DFT results

Within r2SCAN+D3(BJ)+SOC, a substitutional fluorine impurity at the nitrogen site (next to 4 Hf, 1 Nb and 1 Zr) in HfZr3NbN5 [#107] (1 out of 25) (remark: doubtful: it includes the strain energy of another functional's geometry) is found to have a substitution energy of 0.18 eV.